Simulation summary

| Compound | Space group | Case | Theory | Result |
|---|---|---|---|---|
| hexagonal molybdenum ditelluride (MoTe2) | P6_3/mmc, No. 194 | (0001) surface | r2SCAN+rVV10 | specific surface energy 0.19 J/m² |
| tetragonal Mn2Pd9Sc | P4/mmm, No. 123 | - | r2SCAN+DMFT at 600 K with a fixed double counting, paramagnetic, with an assumed rate for phonons | ρ_DMFT(600 K) 71 micro-ohm cm |
| Zn2Sb3As | P41 | temperature: 300 | r²SCAN | κ_L along the highest-κ direction at 300 K (r2SCAN, BTE) 6.19 W m⁻¹ K⁻¹; isotopically pure average lattice thermal conductivity at 300 K (r2SCAN, BTE) 5.78 W m⁻¹ K⁻¹; four-phonon scattering rate of heat-carrying phonons normalized to their total rate at 300 K (Boltzmann equation, r2SCAN functional) 8.0 %; thermal-conductivity-weighted median phonon mean free path at 300 K from r2SCAN BTE calculations 170.3 nm; aa component of the lattice thermal conductivity tensor at 300 K (BTE with r2SCAN force constants) 6.19 W m⁻¹ K⁻¹; b-axis lattice thermal conductivity at 300 K from the Boltzmann transport equation with r2SCAN 6.19 W m⁻¹ K⁻¹ |
| tetragonal BeMgP4Sn2 | I-4, No. 82 | - | r²SCAN | calculated band-gap energy 1.45 eV |
| cubic AlGaIr2 | Fm-3m, No. 225 | - | r²SCAN | heat of formation -0.72 eV per atom |
| cubic IrScTe | F-43m, No. 216 | - | r²SCAN | mean atomic volume 20.8 Å3/atom |
| monoclinic Mn3O8Ti | Pm, No. 6 | - | r2SCAN+U | maximum on-site magnetic moment 2.65 Bohr magnetons; magnetization 0.00 T; E(lowest non-FM order) − E(FM) -18 meV per magnetic atom |
| Mn2Pd5Sn | Pbam | (201) surface | r²SCAN | specific surface energy 1.35 J/m² |
| rhombohedral Bi2Se4Sr | R-3m, No. 166 | - | HSE | calculated band-gap energy 1.21 eV |
| Hf6Se2S | P-3m1 | - | linear response in r2SCAN | electron-phonon mass enhancement parameter λ at the r2SCAN level 0.32 |
| ZnTaWN3 | P3m1 | - | r2SCAN+rVV10 | net magnetization 0.00 μB per atom |
| CuAl3SiAs4Te | P1 | - | HSE | calculated band-gap energy 1.66 eV |